Computed values

Task: estimate the transition-state theory on r²SCAN+rVV10 result for (diisopropylamino)silane adsorbed on a full inhibitor layer of aniline (bound by aniline → C6H6N* + ½ H2; 2.7 per nm²), less one molecule per cell, on clean (110) surface of tungsten (1.48 nm² cell) (remark: not checked against measurements; with estimated vibrations).
Answer: Arrhenius activation energy of molecular desorption at 250 °C 3.87 eV, lg(A/s⁻¹) for desorption of the undissociated molecule, T = 250 °C 18.7, log10 k_des (k_des in s⁻¹) for desorption of the intact molecule at 150 °C -27.4, log10 k_des (k_des in s⁻¹) for desorption of the intact molecule at 250 °C -18.5 and log10 k_des (k_des in s⁻¹) for desorption of the intact molecule at 350 °C -12.6

Task: estimate the transition-state theory on rev-vdW-DF2//r²SCAN+rVV10 result for HfI4 adsorbed on a full inhibitor layer of (dimethylamino)trimethylsilane (bound by SiMe3(NMe2) + H* → SiC3H9* + C2H7N; 2.5 per nm²), less one molecule per cell, on amorphous HfO₂ with 6.7×10¹⁴ OH/cm² (1.19 nm² cell) (remark: not checked against measurements; it binds more strongly between the inhibitors; one patch of a glass that a learned potential made; with estimated vibrations).
Answer: Arrhenius activation energy of molecular desorption at 250 °C 0.99 eV, log10 k_des (k_des in s⁻¹) for desorption of the intact molecule at 150 °C 6.6, log10 k_des (k_des in s⁻¹) for desorption of the intact molecule at 250 °C 8.9 and log10 k_des (k_des in s⁻¹) for desorption of the intact molecule at 350 °C 10.5

Task: estimate the transition-state theory on rev-vdW-DF2//r²SCAN+rVV10 result for H2 adsorbed on amorphous Si3N4 with 4.3 NH2 and 4.3 NH per nm², carrying the product of N-H* + Ru(EtCp)(NC4H4) → N-Ru(EtCp)* + pyrrole (1.16 nm² cell) (remark: not checked against measurements; one patch of a glass that a learned potential made; the precursor's own reaction is doubtful; the slab has a lower form).
Answer: Arrhenius activation energy of molecular desorption at 250 °C 0.01 eV, log10 k_des (k_des in s⁻¹) for desorption of the intact molecule at 150 °C 12.7, log10 k_des (k_des in s⁻¹) for desorption of the intact molecule at 250 °C 12.8, log10 k_des (k_des in s⁻¹) for desorption of the intact molecule at 350 °C 12.8 and log10 k_des (k_des in s⁻¹) for desorption of the intact molecule at 450 °C 12.8

Task: estimate the transition-state theory on ωB97M-V//r²SCAN+rVV10 result for dicarbonyl(methylcyclopentadienyl)(nitrosyl)molybdenum adsorbed on a full inhibitor layer of bis(dimethylamino)dimethylsilane (bound by SiMe2(NMe2)2 + H* → SiC4H12N* + C2H7N; 2.1 per nm²) on amorphous SiO2 with 4.1 OH per nm² (1.45 nm² cell) (remark: not checked against measurements; one patch of a glass that a learned potential made; the slab has a lower form; with estimated vibrations).
Answer: Arrhenius activation energy of molecular desorption at 250 °C 0.73 eV, log10 k_des (k_des in s⁻¹) for desorption of the intact molecule at 150 °C 9.1, log10 k_des (k_des in s⁻¹) for desorption of the intact molecule at 250 °C 10.8 and log10 k_des (k_des in s⁻¹) for desorption of the intact molecule at 350 °C 11.9

Task: estimate the transition-state theory on optB88-vdW//r²SCAN+rVV10 result for bis(acetylacetonato)dioxomolybdenum adsorbed on a full inhibitor layer of acetylacetone (enol) (bound by Hacac + OH* → C5H7O2* + H2O; 3.6 per nm²), less one molecule per cell, on amorphous Al2O3 with 7.2 OH per nm² (1.11 nm² cell) (remark: not checked against measurements; crowded by its periodic images; one patch of a glass that a learned potential made; the slab has a lower form; with estimated vibrations).
Answer: Arrhenius activation energy of molecular desorption at 250 °C 1.28 eV, log10 k_des (k_des in s⁻¹) for desorption of the intact molecule at 150 °C 3.3, log10 k_des (k_des in s⁻¹) for desorption of the intact molecule at 250 °C 6.3 and log10 k_des (k_des in s⁻¹) for desorption of the intact molecule at 350 °C 8.2

Task: estimate the transition-state theory on rev-vdW-DF2//r²SCAN+rVV10 result for tricarbonyl(cycloheptatriene)molybdenum adsorbed on a full inhibitor layer of trimethoxy(propyl)silane (bound by Si(nPr)(OMe)3 → SiC5H13O2* + CH3O*; 1.7 per nm²), less one molecule per cell, on pristine (100) surface of TiN (1.78 nm² cell) (remark: not checked against measurements; with estimated vibrations).
Answer: Arrhenius activation energy of molecular desorption at 250 °C 1.42 eV, log10 k_des (k_des in s⁻¹) for desorption of the intact molecule at 150 °C 3.3, log10 k_des (k_des in s⁻¹) for desorption of the intact molecule at 250 °C 6.5 and log10 k_des (k_des in s⁻¹) for desorption of the intact molecule at 350 °C 8.7

Task: estimate the transition-state theory on rev-vdW-DF2//r²SCAN+rVV10 result for bis(cyclopentadienyl)cobalt adsorbed on clean (110) surface of molybdenum (1.12 nm² cell) (remark: this method missed its lab check on desorption; crowded by its periodic images; the adsorbed molecule has a nearly broken bond).
Answer: Arrhenius activation energy of molecular desorption at 250 °C 4.42 eV, log10 k_des (k_des in s⁻¹) for desorption of the intact molecule at 150 °C -32.5, log10 k_des (k_des in s⁻¹) for desorption of the intact molecule at 250 °C -22.4, log10 k_des (k_des in s⁻¹) for desorption of the intact molecule at 350 °C -15.6 and log10 k_des (k_des in s⁻¹) for desorption of the intact molecule at 450 °C -10.7

Task: estimate the transition-state theory on r²SCAN+rVV10 result for Si(NCO)4 adsorbed on a full inhibitor layer of butanethiol (bound by BuSH → C4H9S* + ½ H2; 6.1 per nm²), less one molecule per cell, on clean (111) surface of copper (1.48 nm² cell) (remark: not checked against measurements; with estimated vibrations).
Answer: Arrhenius activation energy of molecular desorption at 250 °C 0.64 eV, lg(A/s⁻¹) for desorption of the undissociated molecule, T = 250 °C 17.8, log10 k_des (k_des in s⁻¹) for desorption of the intact molecule at 150 °C 10.1, log10 k_des (k_des in s⁻¹) for desorption of the intact molecule at 250 °C 11.6 and log10 k_des (k_des in s⁻¹) for desorption of the intact molecule at 350 °C 12.6

Q: What does transition-state theory on optB88-vdW//r²SCAN+rVV10 give for bis(ethylcyclopentadienyl)ruthenium adsorbed on a full inhibitor layer of phenylphosphonic acid (bound by PhPO3H2 → PC6H6O3* + ½ H2; 1.9 per nm²) on clean (0001) surface of ruthenium (1.57 nm² cell) (remark: not checked against measurements; with estimated vibrations)?
A: The Arrhenius activation energy of molecular desorption at 250 °C is 1.14 eV, the log10 k_des (k_des in s⁻¹) for desorption of the intact molecule at 150 °C is 4.7, the log10 k_des (k_des in s⁻¹) for desorption of the intact molecule at 250 °C is 7.3 and the log10 k_des (k_des in s⁻¹) for desorption of the intact molecule at 350 °C is 9.0.

Task: estimate the transition-state theory on r²SCAN+rVV10 result for MoO2Cl2 adsorbed on a full inhibitor layer of butylphosphonic acid (bound by BuPO3H2 → PC4H10O3* + ½ H2; 5.4 per nm²), less one molecule per cell, on clean (0001) surface of cobalt (1.47 nm² cell) (remark: not checked against measurements; it binds more strongly between the inhibitors; rates may be too high at low temperature; with estimated vibrations).
Answer: Arrhenius activation energy of molecular desorption at 400 °C 0.50 eV, lg(A/s⁻¹) for desorption of the undissociated molecule, T = 400 °C 16.4, log10 k_des (k_des in s⁻¹) for desorption of the intact molecule at 250 °C 11.6 and log10 k_des (k_des in s⁻¹) for desorption of the intact molecule at 400 °C 12.7

Q: What does transition-state theory on optB88-vdW//r²SCAN+rVV10 give for MoO2Cl2 adsorbed on a full inhibitor layer of (dimethylamino)trimethylsilane (bound by SiMe3(NMe2) → SiC5H14N* + ½ H2; 2.0 per nm²), less one molecule per cell, on uncovered t-W₂N(001), β-Mo₂N prototype (1.46 nm² cell) (remark: not checked against measurements; a better pose may have been missed; its electronic state is in doubt; the slab has a lower form; with estimated vibrations)?
A: The Arrhenius activation energy of molecular desorption at 400 °C is 5.10 eV, the log10 k_des (k_des in s⁻¹) for desorption of the intact molecule at 250 °C is -29.7, the log10 k_des (k_des in s⁻¹) for desorption of the intact molecule at 400 °C is -18.7 and the log10 k_des (k_des in s⁻¹) for desorption of the intact molecule at 550 °C is -11.8.